First-principles data

With r2SCAN+D4, we obtain for delafossite LaCuO2 in R-3m (-1.6% biaxial strain in the (10-10) plane) an effective mass of electrons of 0.69 m_e. With r2SCAN, we obtain for Rh₅Pd₄ in I4/mmm, no. 139 a near-Fermi-level density of states (DOS, window half-width ≈ 0.2 eV) of 1.940 states/eV per atom.